Calculated properties

Ba3LaS4 [P2/c], at 300 K by r2SCAN+rVV10 -> cubic anharmonic force as a percentage of the harmonic force at classical thermal displacements 19, percentage contribution of four-phonon processes to the scattering of heat-carrying phonons 12, off-diagonal contribution to lattice thermal conductivity in percent 2
platinum(IV) sulfide [R-3m] by r2SCAN + SOC (remark: The undoped crystal's own electrons and holes change the coefficient by 10 μV/K or more up to 10¹⁸ per cm³ at 900 K, and the second set's often at heavier doping and lower temperature too. Those values hang on the gap, and on giving electrons and holes the same relaxation time. r2SCAN usually makes a gap too narrow. HSE06 gives these bands a gap of 2.11 eV) -> conductivity-to-relaxation-time ratio (undoped, a direction, 900 K) 0.0038 ×10¹⁸ per Ω m s, σc/τ (undoped, 900 K) 0.0014 ×10¹⁸ per Ω m s